According to PBEsol+DMFT at 600 K with a fixed double counting, paramagnetic, Fe11O12 in P-1 (double counting: fixed, bands: pbesol, kelvin: 600) has a paramagnet's gap by DMFT of 0.0 eV, a paramagnet's largest lasting local moment along one axis by DMFT of 4.10 μB and a largest instantaneous local moment along one axis by DMFT of 4.16 μB.
At the r2SCAN+U level, La3VO6 in Cmc21 shows a shear modulus of 45 GPa and a Young's modulus of 120 GPa.
According to r²SCAN, the (20-25) surface of Pb4Hf3TeO13 in R3m has a surface energy of 1.0 J/m2.
According to HSE06, diantimony pentoxide in C2/c has a calculated least direct gap of 2.43 eV.
According to diffusion Monte Carlo on cohesion (with LDA's fixed nodes), SiNF in Pmn21 has a cohesive energy by diffusion Monte Carlo of 5.65 eV per atom.
At the r²SCAN level, Ce3As2N2 in R-3m shows a calculated least direct gap of 0.77 eV.
According to r²SCAN, Mn5Ga2Si in I4/mmm has a density of 7.14 g/cm³, an energy above competing phases of 47 meV/atom, a cohesive energy of 3.52 eV/atom and a states at Fermi level of 0.45 per eV per atom.
At the PBEsol level, the (113) face of Pt5InSi in P4/mmm shows a work function of 5.1 eV.
At the r2SCAN+DMFT at 600 K with a fixed double counting, paramagnetic level, ZrCoGe2 in Pbam (double counting: fixed, bands: r2scan, kelvin: 600) shows a paramagnet's gap by DMFT of 0.0 eV, a mass enhancement by DMFT of 1.31, an electronic heat capacity coefficient γ by DMFT, per formula unit of 10.3 mJ/(mol K²), a paramagnet's largest lasting local moment along one axis by DMFT of 0.27 μB and a largest instantaneous local moment along one axis by DMFT of 1.42 μB.
According to PBEsol+DMFT at 600 K, paramagnetic, orthorhombic sodium manganese(III) oxide has a largest instantaneous local moment along one axis by DMFT of 3.98 μB, a paramagnet's largest lasting local moment along one axis by DMFT of 3.90 μB and a gap of the paramagnet by DMFT of 2.16 eV.
At the r²SCAN level, Cd5TeSe4 in I-4m2 shows a formation energy of -0.7 eV/atom.
According to r²SCAN, FeAlGe in Fddd has a net magnetic moment of 0.6 μB/atom.
At the HSE06 level, BaW2O6 in Cmcm shows a Young's modulus in HSE06 of 218 GPa, a shear modulus in HSE06 of 84 GPa and a bulk modulus of 177.8 GPa.
At the HSE06 level, gallium(II) oxide in Imm2 shows a calculated least direct gap of 2.84 eV.
According to the RPA on the spins' coupling (on r2SCAN+U's orbitals), NaCa3Fe3AlSi8O24 in P1 (remark: too small to rank the orders) has a lead of parallel spins by the RPA of 0.0 meV per magnetic atom.
According to r2SCAN+rVV10, SrBi2Mo4O16 in C2/c has a volume of 14 Å³/atom.
According to r²SCAN, Sc3SiTe2 in C2/m has a volume of 24 Å³/atom.
At the rev-vdW-DF2 level, As2Cl4 in P-1 shows a density of 2.83 g/cm³ and an energy above competing phases of 45 meV/atom.
According to r2SCAN+U, cobalt(III) oxyfluoride in Pmn21 has a volume of 10 Å³/atom.
At the diffusion Monte Carlo on cohesion (with LDA's fixed nodes) level, AlSiTe3 in P-31m shows a cohesive energy by diffusion Monte Carlo of 3.449 eV per atom.
When GaAs (phase not stated) is measured, the band gap is 1.43 eV (E0 gap). According to HSE06, wurtzite GaAs in P63mc has a calculated band gap of 1.4 eV.
As measured, Co2Ge (hexagonal, P63/mmc) has a band gap of 0 eV (metallic, no gap). According to RPBE, dicobalt germanide in Pnma (compare: mixture) has a band gap in RPBE of 0.00 eV.
According to a photovoltaic cell's simulation (drift-diffusion, with HSE06's gap and AMSET on r2SCAN's bands), YAs3Te6 in P21/m has a cell efficiency under the laser at 638 nm of 0.96 %, a fill factor under the laser at 638 nm of 34 %, a short-circuit current per watt under the laser at 638 nm of 514 mA/W and an open-circuit voltage under the laser at 638 nm of 0.05 V.
According to r²SCAN, Mn5SiC in Cmcm has a formation energy of -0.2 eV/atom.